First-principles data

## fluorinated bixbyite Y2O3(111) surface (3.1 bridging F/nm²), surface Y atom (bonded to 3 O and 3 F; 1.3 Å below the surface's top heavy atom)
PBEsol ΔSCF on r2SCAN+rVV10 geometries results
remark: its lab check passed, but had no case like this; its calibration, in a metal, may not carry over; less sure for a transition metal in a compound
core-level Y 3d5/2 binding energy (from the vacuum level, calibrated to one measured line): 161.86 eV